Simulation summary

| Formula | Space group | System | Method | Cell parameter a [Å] | Lattice parameter b [Å] | c lattice constant [Å] | Density ρ [g cm⁻³] | Mean nearest-neighbour distance [Å] | Shortest In–neighbor distance in the first coordination shell [Å] |
|---|---|---|---|---|---|---|---|---|---|
| Au1 In1 Te2 | P1, No. 1 | -0.8% biaxial strain in the (001) plane | r²SCAN | 4.660 | 7.372 | 7.635 | 7.297 | 2.687 | 2.812 |